compound & case & functional & length of the new O-H bond in the product [Å] \\
\hline
α-cristobalite SiO$_2$(101) with mixed OSiMe3/OH termination (2.4 and 2.4 nm⁻², respectively) & etch step (*O)Si(CH3)3 + HCl(g) → *OH + SiCl(CH3)3(g) (HCl breaking the last Si-O back bond), 1.63 nm² cell & r2SCAN+rVV10 & 0.96 \\